First-principles data

formula & system & method & remark & Ga 1s binding energy shift without final-state effects, relative to the Ga average in the defect-free film [eV] & initial-state chemical shift of the Ga 1s XPS binding energy from the same atom's defect-free value [eV] \\
\hline
amorphous InGaZnO$_{4}$ & Ga atom (neighbours O at 1.79, 1.80 and 1.90 Å; H at 1.62 Å; nearest metal Zn at 3.00 Å; 1.62 Å from the defect) at an O vacancy holding two H (charge 0; as two H on metals; the missing O was bonded to 2 Ga and 1 Zn; nearest metals Ga at 1.7 Å, Ga at 1.9 Å, Zn at 2.0 Å, Zn at 3.8 Å and In at 3.9 Å) & DFT (r2SCAN) & not checked against measurements; a learned potential made the glass; with the core hole its sign may differ & 0.35 & 0.43 \\